[RPBE] Pd₃Au/Pd(111) system at a strain of −2% and a temperature of 20 °C: mean d-band energy = -1.80 eV, minimum energy change for swapping with a second-layer atom = 0.35 eV, ΔE_ads(CO) = -1.51 eV